## triclinic La$_{7}$MgInAl$_{7}$O$_{24}$ [P1, no. 1]
r²SCAN results
remark: the magnetic order is undecided
total magnetic moment per atom: 0.0 μB per atom

## RbAlI3 [P21/c]
r²SCAN+rVV10 results
total magnetic moment per atom: 0.0 μB per atom

## monoclinic BiSb$_{7}$Te$_{12}$ [C2/m, no. 12]
r²SCAN results
total magnetic moment per atom: 0.0 μB per atom

## orthorhombic KLiO [Cmce, no. 64]
PBE0 results
total magnetic moment per atom: 0.0 μB per atom

## orthorhombic RbPtSn$_{2}$ [Cmcm, no. 63]
r²SCAN+rVV10 results
total magnetic moment per atom: 0.0 μB per atom

## rhombohedral Fe$_{3}$O$_{2}$(O$_{2}$)$_{3}$ [R$\bar{3}$m, no. 166]
r²SCAN+U results
total magnetic moment per atom: 0.0 μB per atom

## hexagonal In$_{2}$Bi [P6$_{3}$/mmc, no. 194]
DFT-LDA results
total magnetic moment per atom: 0.0 μB per atom

## AlTa2O6 [P42/mnm]
PBE0 results
total magnetic moment per atom: 0.0 μB per atom

## orthorhombic BaCuSn$_{2}$ [Cmcm, no. 63]
r²SCAN results
total magnetic moment per atom: 0.0 μB per atom

## trigonal Hf$_{2}$TiC$_{3}$ [P$\bar{3}$m1, no. 164]
r²SCAN results
total magnetic moment per atom: 0.0 μB per atom

## beta-NaFeO2-type lithium thioindate
r²SCAN+rVV10 results
total magnetic moment per atom: 0.0 μB per atom

## VMo2C2 [R-3m]
r²SCAN results
total magnetic moment per atom: 0.0 μB per atom

## Mg4TiN4 [P-1]
r²SCANh results
total magnetic moment per atom: 0.0 μB per atom

## monoclinic BiCuO$_{2}$ [P2$_{1}$/m, no. 11]
vdW-DF3-opt2 results
total magnetic moment per atom: 0.0 μB per atom

## cubic manganese (Mn) [Im$\bar{3}$m, no. 229]
r²SCAN results
total magnetic moment per atom: 0.0 μB per atom

## monoclinic Ag$_{2}$Te$_{3}$S [Cc, no. 9]
r²SCAN+rVV10 results
total magnetic moment per atom: 0.0 μB per atom

## Nd2Si2O7 [P21/c]
r²SCAN results
remark: 4f moments left out
total magnetic moment per atom: 0.0 μB per atom

## orthorhombic RbLaSiS$_{4}$ [Pnma, no. 62]
r²SCAN results
total magnetic moment per atom: 0.0 μB per atom

## cubic dysprosium oxide (Dy$_{2}$O$_{3}$) [Ia$\bar{3}$, no. 206]
r²SCAN results
remark: 4f moments left out
total magnetic moment per atom: 0.0 μB per atom

## orthorhombic Ni$_{2}$RhB [Cmcm, no. 63]
r²SCAN results
remark: the magnetic order is undecided
total magnetic moment per atom: 0.1 μB per atom

## tetragonal Ce$_{2}$Ni$_{2}$In [P4/mbm, no. 127]
r²SCAN results
total magnetic moment per atom: 0.0 μB per atom

## CsSbI4 [C2/c]
r²SCAN+rVV10 results
total magnetic moment per atom: 0.0 μB per atom

## triclinic Nb$_{2}$MoO$_{8}$ [P1, no. 1]
r²SCAN results
total magnetic moment per atom: 0.0 μB per atom

## L12 trinickel silicide
r²SCAN results
total magnetic moment per atom: 0.0 μB per atom